Simulation summary

Formula  Space group  System  Method  Remark  Result
isolated slab with 6 metal-atom layers built from bulk ferroelectric Pca21 ZrO$_{2}$ in the (111) orientation  -  polar axis: c, adsorbates: none  r²SCAN+rVV10  not checked against measurements  polar displacement ratio u$_{mid}$/u$_{bulk}$ (mid-film component along u$_{bulk}$) 75 %; magnitude of the in-plane relative cation–anion displacement in the middle of the slab 0.220 Å; cation off-centering with respect to the anion sublattice in the middle of the film, toward the positive face 0.066 Å
the aqueous cleavage of the Si-C bond of SiF3-CH3 (a cluster model of a low-k organosilicate) by F⁻  -  2 further explicit waters, etchant at 1 mol/L, associative path  B3LYP-D4/C-PCM  this method missed its lab check  ΔG at 25 °C from the lower to the upper of the two points defining the ωB97M-V barrier 144.0 kJ/mol
the gas-phase reaction POCl3 → POCl2 + Cl  -  -  a collision-limit estimate on r²SCAN-D4//PBE0-D3(BJ)  not checked against measurements  upper-bound log10 k(p→∞) at 200 °C, with k in s⁻¹ -20.6; upper-bound log10 k(p→∞) at 300 °C, with k in s⁻¹ -13.9; upper-bound log10 k(p→∞) at 400 °C, with k in s⁻¹ -9.2
NiAl  Pm$\bar{3}$m, cubic  F$_{\mathrm{i}}$ diffusion, p(F$_{2}$) = 1 bar, dilute-solution approximation, compound formation neglected  r²SCAN+rVV10 + harmonic transition-state theory on rescaled r²SCAN geometries and vibrations  not checked against measurements  log10 permeability in atoms/(m·s) at 100 °C 12.4; log10 permeability in atoms/(m·s) at 400 °C 15.0; log10 permeability in atoms/(m·s) at 800 °C 16.3
β-Si$_{3}$N$_{4}$(0001) surface terminated with 6.0 NH$_{2}$ and 6.0 NH per nm²  -  band of the bend of NH bonded to two Si (3 modes per cell) at the reacting site before the step N-H* + Hf(OMe)4 → N-Hf(OMe)3* + MeOH, cell covering 1.5 square nanometres  r²SCAN+rVV10  not checked against measurements  IR intensity per cell from the dynamic dipole normal to the surface 36 km/mol
CH$_{3}$NC(CH$_{3}$)NCHO* + O* → CH$_{3}$NC(CH$_{3}$)NCO* + OH* on Cu(111)  -  -  rev-vdW-DF2  not checked against measurements  energy of reaction with all species adsorbed separately 0.17 eV
B-Ta$_{2}$O$_{5}$  -  As$_{\mathrm{i}}$ center  HSE06  a lower state may be missing; a less sure level; an unsure finite-size correction; the host's gap is unsure; this method missed its lab check  trap level E$_{t}$ − E$_{v}$ (+5/+3) 2.77 eV; trap depth E$_{c}$ − E$_{t}$ (+5/+3) 1.99 eV
low quartz (SiO$_{2}$)  -  Ge$_{\mathrm{Si}}$–Al$_{\mathrm{Si}}$ center, charge 0, spin 1/2, about C1 symmetry, nucleus: Ge with 4 O at 1.71 to 1.80 Å, part of the defect, 1.8 Å from the atom with the most spin  HSE06  HSE06, which gave the structure, may spread the hole too far  nuclear quadrupole coupling constant C$_{Q}$ of ⁷³Ge -31.5 MHz; EFG asymmetry (V$_{xx}$ − V$_{yy}$)/V$_{zz}$ 0.11; Voronoi atomic spin population ρ -0.008 electrons; atomic s spin population ρ$_{s}$ (PAW sphere) -0.005 electrons; net p-electron spin within the atom's projector augmented-wave sphere -0.012 electrons; atomic d spin population ρ$_{d}$ (PAW sphere) 0.003 electrons
hydrogen-terminated silicon (110) surface with one H atom on each topmost Si  -  methylsilane adsorbed, cell footprint 1.25 nm²  r²SCAN+rVV10  -  minimum interatomic distance between Si of the adsorbed molecule and H of the substrate surface 3.09 Å
dissociation of adsorbed N$_{2}$H$_{4}$ into 2 adsorbed NH$_{2}$ on Ir(111)  -  -  r²SCAN+rVV10//rev-vdW-DF2  not checked against measurements  energy of reaction with all species adsorbed separately -1.27 eV
fluorinated monoclinic HfO$_{2}$($\bar{1}$11) surface (18.3 F/nm²)  -  Hf atom (bonded to 4 N, and to 2 F of the surface) of intact adsorbed Hf(NMe2)4, θ = 0.76 nm⁻²  HSE06 ΔSCF on r²SCAN+rVV10 geometries  its lab check passed, but had no case like this; the surface is metastable, as it has a lower form; its calibration, in a metal, may not carry over; a bond of the surface opens; less sure for a transition metal in a compound  Hf 4f7/2 core-level binding energy (CLBE, from the surface's pre-adsorption vacuum level, aligned to one measured peak) 23.16 eV
amorphous-phase Ga$_{2}$O$_{3}$  -  Ga atom (bonded to 5 O; 3.77 Å from the defect) at an O vacancy holding one H (charge -1; as H on metal; the missing O was bonded to 3 Ga; nearest metals Ga at 1.3 Å, Ga at 1.8 Å, Ga at 2.5 Å, Ga at 3.0 Å and Ga at 3.1 Å)  r2SCAN  such values missed their lab check; a learned potential made the glass; metals trap two of the electrons, and in HSE06 such forms are almost never as stable as charge +1  ⁷¹Ga quadrupolar coupling constant C_Q -14.9 MHz; electric-field-gradient (EFG) asymmetry η 0.78
O-vacancy defect in an a-In-Ga-O film composition of In:Ga = 2:1 (atomic)  -  sample #6 (180 atoms), Fermi level at the CBM, relative to ½O$_{2}$  HISS  a learned potential made the glass; not checked against measurements; corrected for the glass's own relaxation  formation energy at the most stable site in charge state +2 2.24 eV
gas-phase reaction SiH3Cl → SiH3 + Cl  -  -  PBE0-D3(BJ)  not checked against measurements  reaction enthalpy at 298 K 444.8 kJ/mol; reaction entropy ΔS at T = 298 K and p = 1 bar 131 J/(mol K)
InGaZnO$_{4}$  P2/m, monoclinic  O$_{\mathrm{i}}$–Hf$_{\mathrm{In}}$ center, Ga and Zn ordered in rows, charge +2, spin 1/2, on the In site with 6 O at a mean 2.19 Å, about Cs symmetry, nucleus: O with 1 Zn at 2.03 Å, 1 Hf at 2.17 Å and 2 In at 2.17 to 2.19 Å, 2.67 Å from the atom with the most spin, mean of 2 alike  PBEsol on HSE06 geometries  the sign means little, as η is near 1  ¹⁷O quadrupole coupling constant 0.62 MHz
NiSi  Pnma  P trapped at a vacancy of Si  r2SCAN  not checked against measurements  log10 of the vacancy concentration per host atom required to trap 50% of the P at 100 °C -58.5; log10 of the vacancy concentration per host atom required to trap 50% of the P at 400 °C -32.6; log10 of the vacancy concentration per host atom required to trap 50% of the P at 800 °C -20.6
amorphous Al$_{2}$O$_{3}$ film surface with an areal OH density of 7.2/nm²  -  reaction O-H* + MoCl5 → O-MoCl4* + HCl at a full inhibitor layer of phenol (bound by phenol + OH* → C6H5O* + H2O; 3.6 per nm²), less one molecule per cell,, 1.11 nm² supercell, gas pressure 10 Pa  transition-state theory on rev-vdW-DF2//r²SCAN+rVV10  not checked against measurements; one patch of a glass that a learned potential made; the slab has a lower form; with estimated vibrations  log10 of the rate constant from the adsorbed state in s⁻¹ at 400 °C 6.3
vacant O site near the interface of (001)-oriented monoclinic HfO$_{2}$ on amorphous SiO$_{2}$  -  2.0 Å deep in the a-SiO$_{2}$ layer measured from interface 1, bonded to 2 Si  HSE06  one site in one model; a nearby site is lower; a lower state of another sort isn't counted; this method missed its lab check  U_eff (q = +1) -0.24 eV
adsorbed NF$_{3}$ on hydroxylated anatase-TiO$_{2}$(001), 4.7 terminal OH/nm²  -  0.78 intact molecules per nm²  r²SCAN+rVV10  the real surface's reconstruction is left out; at best metastable, as a reacted form is lower in r2SCAN+rVV10  Q$_{Bader}$(adsorbate), net -0.02 e; adsorbate-induced shift of the vacuum level -0.02 eV
S solute atom at the [1$\bar{1}$0]-axis Σ11 symmetric tilt CSL boundary on the (113) plane of fcc Rh  -  solute in its most stable interstitial site, area per solute 0.84 nm²  r2SCAN  this method missed its lab check  segregation energy from substitutional solution in bulk rhodium (negative when the solute is bound) -0.64 eV
Si(CH$_{3}$)$_{3}$(OH)(ads) → Si(CH$_{3}$)$_{3}$(ads) + OH(ads) on Ru(0001)  -  -  rev-vdW-DF2  not checked against measurements  energy of reaction with all species adsorbed separately 0.01 eV
monoclinic HfO2(010) between Pt(111) electrodes  -  O atom (bonded to 4 Hf at 2.07 to 2.33 Å; 4.1 Å into the monoclinic HfO2(010) from the electrode's outer plane) in a stack  PBEsol ΔSCF on r²SCAN geometries  atoms' shifts narrowly missed their lab check; one small model of the interface; the shift's zero is unsure by a few tenths of an eV  O 1s CLS vs. mean BE in m-HfO$_{2}$(010) at 3–5.5 Å from the metal 0.27 eV; O 1s initial-state shift with respect to the average binding energy in monoclinic HfO$_{2}$(010) at 3–5.5 Å from the metal 0.25 eV; final-state contribution to the O 1s core-level shift relative to the mean line 3 to 5.5 Å from the metal in monoclinic HfO$_{2}$(010) 0.02 eV
ML PtSe$_{2}$/ML Ga$_{2}$Se$_{3}$ vdW heterostructure (Ga$_{2}$Se$_{3}$ in the polar α-In$_{2}$Se$_{3}$ phase)  -  1×1 overlayer on a 1×1 polar substrate strained to fit, tetrahedral side up, substrate P↑ (toward PtSe$_{2}$)  rev-vdW-DF2 with spin-orbit coupling  not checked against measurements  conduction band offset ΔE$_{c}$ (PtSe$_{2}$ minus polar layer) -0.381 eV; E$_{CBM}$(PtSe$_{2}$) − E$_{vac}$(below the polar layer) -5.411 eV
pristine (0001) facet of hexagonal-phase La$_{2}$O$_{3}$  -  surface O atom (bonded to 4 La; 0.8 Å below the adsorbate-free surface's top heavy atom; one of 3 alike) beside the adsorbed product of the step HfCl4 → HfCl3* + Cl*, θ = 0.83 nm⁻²  r²SCAN ΔSCF on r²SCAN+rVV10 geometries  its lab check passed, but had no case like this; the substrate's O line converged slowly; the product may have lower forms; a little less sure, as it converged slowly  binding energy offset of the oxygen 1s photoemission peak from the substrate's own peak -0.08 eV; relaxation contribution to the O 1s chemical shift with respect to the substrate peak 0.15 eV
MoBr$_{4}$ adsorbed on the Mo (321) facet  -  -  r²SCAN+rVV10//rev-vdW-DF2  the same calculation in rev-vdW-DF2 missed its lab check  adsorbate binding energy (negative = attractive) -6.90 eV; formation energy E$_{f}$ with respect to solid molybdenum and gaseous HBr and H$_{2}$ -8.13 eV
the reaction Mo(PF3)6* → Mo(PF3)5* + PF3* on Si-terminated Mo3Si(110)  -  -  harmonic transition-state theory on optB88-vdW//rev-vdW-DF2  the same calculation in rev-vdW-DF2 missed its lab check on barriers  lg(k$_{fwd}$/s⁻¹) at 200 °C 0.4; lg(k$_{fwd}$/s⁻¹) at 300 °C 2.7; lg(k$_{fwd}$/s⁻¹) at 400 °C 4.3; log₁₀ of the surface reaction probability per collision from the gas phase at 300 °C -10.0
outward diffusion of O at the W(110) surface  -  1.8 O atoms/nm², from its most stable site 2.15 to 4.3 Å deep to that on the surface  rev-vdW-DF2  -  ZPE-uncorrected overall barrier 0.56 eV; shift in activation energy due to zero-point vibrations -0.02 eV; attempt frequency at 300 °C 7.3e+12 s⁻¹
Al$_{3}$Zr  I4/mmm, tetragonal  V$_{\mathrm{Al}}$ center, Wyckoff site of multiplicity 4, site symmetry mmm., D0_23 structure  PBEsol + dilute-defect thermodynamics  the same calculation in r2SCAN missed its lab check on diffusion in compounds  apparent defect formation energy at 300 °C, stoichiometric composition 1.72 eV; effective defect formation energy E$_{f}$,eff from the local Arrhenius slope of concentration at 300 °C, off-stoichiometric with 0.2 at.% excess Al 2.19 eV; effective defect formation energy E$_{f}$,eff from the local Arrhenius slope of concentration at 300 °C, off-stoichiometric with 0.2 at.% excess Zr 1.33 eV
BN  F$\bar{4}$3m, cubic  30° Shockley partials, Burgers vector b = 1/6⟨112⟩, ξ = ⟨110⟩, glide on (111), lowest-energy core configuration among those tried, dipole supercell, d$_{core}$–core = 12 Å  r2SCAN  not checked against measurements  minimum relative change in atomic Voronoi volume at the B core, relative to bulk -3.9 %; maximum change in atomic Voronoi volume relative to bulk at the B core 13.0 %
a-InGaZnO (In:Ga:Zn = 10:1:1)  -  O atom (bonded to 4 In at 2.14 to 2.23 Å), non-defective cell, melt-quench realization 1  LAK on r²SCAN geometries  such values missed their lab check; a learned potential made the glass  nuclear quadrupole coupling constant C_Q of ¹⁷O 2.02 MHz
gas-phase reaction TeMe(SH) → TeMe + SH  -  -  a collision-limit estimate on r²SCAN-D4//PBE0-D3(BJ)  not checked against measurements; spin-orbit coupling is treated only roughly  upper-bound log10 k(p→∞) at 200 °C, with k in s⁻¹ -7.2; upper-bound log10 k(p→∞) at 300 °C, with k in s⁻¹ -3.0; upper-bound log10 k(p→∞) at 400 °C, with k in s⁻¹ -0.1
YAG (Y$_{3}$Al$_{5}$O$_{12}$)  -  Mg$_{\mathrm{Y}}$ center  r²SCAN with HSE06 band edges + a polaron self-interaction correction  a charge may not be stable; the host's gap may be too narrow; the carriers probably lie mostly on the host's atoms; this method missed its lab check  acceptor ionization energy (0/−1) 1.62 eV; trap depth E$_{c}$ − E$_{t}$ (0/−1) 4.63 eV